Calculated properties

r2SCAN+SOC gives a (11-20)-oriented surface of Sc2Zr3Zn2 (R3m) (11.9 Å thick film) a workfunction of 3.81 eV. DFT (r2SCAN) predicts that a (010)-oriented surface of BeCd2SeTe2 (Imm2) (4.3 Å thick film) has an EA of 3.03 eV. hybrid DFT (HSE06) predicts that a substitutional zinc impurity at the gallium site in K2LiGaAs2 (Cmce) (1/4 substitution) (remark: doubtful) has a total spin moment per cell of 0.333 μB and a highest spin moment of any atom of 0.033 μB. hybrid DFT (HSE06) predicts that In2Ga2P3Sb (P1) has a calculated maximum gap around the Fermi energy of 0.479 eV and a calculated HOMO-LUMO energy gap ΔEHL of 0.479 eV. DFT (r2SCAN) predicts that a (100)-oriented surface of TaRhCoZn (I-4m2) (6.0 Å thick film) has a specific surface energy of 2.62 J/m2. DFT (r2SCAN) predicts that a (100)-oriented surface of K2NaNbSe4 (I-42m) (8.0 Å thick film) (remark: doubtful: the cells may differ in a second way, such as a distortion that only some of them made, so their differences needn't come from the stated change) has an ionization potential (IP) of 5.99 eV. SevenNet-l3i5 (machine-learned potential) predicts that a neutral tellurium-on-zirconium antisite in a sheet of ZrTeS4 (supercell size: 36 atoms, reference: pure elements) has an E_form of 4.71 eV. hybrid DFT (HSE06) gives a neutral platinum vacancy in LaPtPdAl2 (P4/nmm) (supercell size: 30 atoms, reference: pure elements) (remark: doubtful: it includes the strain energy of another functional's geometry) an E_form of 3.53 eV. PET-OMat-S+D3(BJ) (machine-learned potential) gives Cd2SnGeP3As (P1) a bulk elastic modulus of 63 GPa. Experiment gives PbTe (Fm-3m) an ionisation energy of 5 eV (sum of gap and electron affinity). SCAN+rVV10 gives a (11-20)-oriented surface of PbTe (P63/mmc) (13.5 Å thick film) an ionization potential (IP) of 4.61 eV. MS-B86bl gives a sheet of VSe5 (Cmcm) (1 layer) (remark: doubtful: the k-mesh, or the interpolation on it, may be too coarse) a D(E) averaged from about 0.2 eV below to about 0.2 eV above EF of 0.108 states/eV per atom. HSEsol gives Mo2STe3 (P-6m2) a calculated HOMO-LUMO energy gap ΔEHL of 0.000 eV.